Compound & Case & Method & Remark & Result \\
\hline
N on O's site in amorphous In-Ga-Zn oxide (In:Ga:Zn = 10:1:1) & at an O site originally bonded to In at 2.08 Å, Zn at 2.09 Å, In at 2.11 Å, In at 2.52 Å, Fermi level at the conduction band minimum, against ½N2 and ½O2 & HSE06 (relaxed in HSE06) & a learned potential made the glass; not checked against measurements, and a related check on crystals missed; one site in one model; may include the glass's own relaxation & formation energy of the defect in the +1 charge state 5.10 eV; formation energy of the defect in the -1 charge state 4.23 eV \\
CH3CH2C(O)CHCHCHCH adsorbed on Ru(0001) & - & r²SCAN+rVV10//rev-vdW-DF2 & the same calculation in rev-vdW-DF2 missed its lab check & reaction energy to form it from the gases CH4, H2O and H2 5.25 eV \\
interstitial Cl in amorphous Ga-Zn oxide (Ga:Zn = 2:1) & at a site where it rests at charge -1 as a chloride ion, with Cl bonded to Zn at 2.22 Å, Fermi level at the conduction band minimum, against ½Cl2 & hybrid DFT (HSE06) & a learned potential made the glass; not checked against measurements; one site in one model & formation energy of the defect in the -1 charge state -1.22 eV \\
NH2 adsorbed on Cl-precovered Rh(111) with 7.0 Cl atoms per nm² & periodic surface cell of 1.01 square nanometres & rev-vdW-DF2 & this method missed its lab check on clean surfaces & energy of formation from NH3(g) and H2(g) 0.10 eV; adsorption energy relative to that on the clean surface (positive = destabilized) 0.58 eV \\
F_O defect in a-In-Ga-Zn-O with a cation ratio of In:Ga:Zn = 1:4:1 & in place of an O atom that was bonded to Ga at 1.82 and 1.83 Å and Zn at 2.02 Å, Fermi level at the bottom of the conduction band, with 1/2 F2 and 1/2 O2 as references & HISS & a learned potential made the glass; not checked against measurements; one site in one model & formation energy of the defect in the +1 charge state 0.56 eV \\
Ta(CH3O)* on Si-terminated TaSi2(10-12) & - & RPBE//rev-vdW-DF2 & the same calculation in rev-vdW-DF2 missed its lab check & formation energy referenced to solid Ta and gas-phase CH4, H2O and H2 -0.10 eV \\
F-for-O substitution in amorphous In-Zn oxide with 1 In to every 3 Zn & O site with initial bond lengths O–Zn 1.93, 2.02, 2.03 Å and O–In 2.11 Å, Fermi level at the CBM, chemical potentials from ½F2 and ½O2 & DFT (r2SCAN) & a learned potential made the glass; not checked against measurements; one site in one model; in a larger cell the conduction band may take its electrons & formation energy of the defect in the -1 charge state 0.88 eV \\
CoH(PF3)3 on Co/Si-terminated CoSi(100) & - & r²SCAN+rVV10//rev-vdW-DF2 & the same calculation in rev-vdW-DF2 missed its lab check; the energy of spin polarization is rev-vdW-DF2's; the slab's lower magnetic state isn't used & formation energy referenced to solid Co and gas-phase HF, PH3 and H2 -8.51 eV \\